Crystal  Method  Result
SiCl$_{2}$F$_{2}$ on Si-terminated C54-TiSi$_{2}$(111)  rev-vdW-DF2  zero-point energy change on adsorption 0.02 eV; net Bader charge on the adsorbate -0.05 e; work function change on adsorption (one adsorbate per 1.36 nm²) 0.06 eV; highest harmonic wavenumber of the adsorbate 942 cm-1
CH$_{2}$CH$_{2}$CH$_{2}$CHCH ring adsorbed on Rh(211)  rev-vdW-DF2  zero-point energy change on adsorption -0.02 eV; net Bader charge on the adsorbate -0.09 e; work function change on adsorption (one adsorbate per 1.07 nm²) -0.63 eV; highest harmonic wavenumber of the adsorbate 3048 cm-1
Al(C$_{2}$H$_{5}$)Cl$_{2}$ on Al/Ni-terminated NiAl(110)  rev-vdW-DF2  zero-point energy change on adsorption 0 eV; net Bader charge on the adsorbate -0.27 e; work function change on adsorption (one adsorbate per 0.94 nm²) 0.08 eV; highest harmonic wavenumber of the adsorbate 2975 cm-1
Al(C$_{2}$H$_{5}$)I$_{2}$ adsorbed on the Al-terminated θ-CuAl$_{2}$(001) surface  rev-vdW-DF2  zero-point energy change on adsorption 0 eV; work function change on adsorption (one adsorbate per 1.46 nm²) 0.21 eV; highest harmonic wavenumber of the adsorbate 2979 cm-1